DFT results

| crystal | system | functional | remark | initial-state O 1s core-level binding energy shift relative to the O average in the defect-free film [eV] | initial-state contribution to the O 1s binding energy shift, referenced to the same atom with no defect present [eV] |
|---|---|---|---|---|---|
| amorphous InGaZnO4 of low density (4.75 g/cm³) | O atom (bonded to 3 In and 1 Ga; to 2 In and 1 Ga without the defect; 2.70 Å from the defect) at interstitial H (charge -1; as H on metal; nearest metals Zn at 1.7 Å, In at 1.9 Å, In at 3.4 Å, Zn at 3.5 Å and Ga at 3.5 Å) | r²SCAN | not checked against measurements; a learned potential made the glass; usually not the lowest form at this charge; includes a lasting rearrangement of the glass; without the cell's charged background, about 0.2 eV higher per unit of positive charge; with the core hole its sign may differ | -0.34 | -0.43 |